Computed values

Crystal; Space group; System; Theory; Elastic shear modulus [GPa]; Modulus of elasticity in tension [GPa]
Rb4Sc14Se14S7; R3; -; DFT (r2SCAN); 22; 56
SrLaCu2Ge2N2; P4mm; -; DFT (r2SCAN); 54; 138
Li2FeAlO4; C222_1; -; r2SCAN+U; 41; 108
Sr4Ta2S9; P2/c; -; DFT (r2SCAN); 21; 55
Sr15HgW8O40; P1; -; DFT (r2SCAN); 49; 123
RbAlF4; P4/mbm; -; r2SCAN+rVV10; 39; 96
Gd2MgNiO6; P2_1/c; -; DFT (r2SCAN); 93; 237
K2Zn13Se14; P-4m2; -; r2SCAN+rVV10; 27; 70
RbTiO3; P-1; -; DFT (r2SCAN); 29; 76
YCu2As2; P-3m1; non-spin-polarized; r2SCAN+rVV10; 25.9; 71.5
Y3Sb; P42/n; -; DFT (PBEsol); 31; 79
Fe2PtGa; F-43m; -; DFT (r2SCAN); 56; 152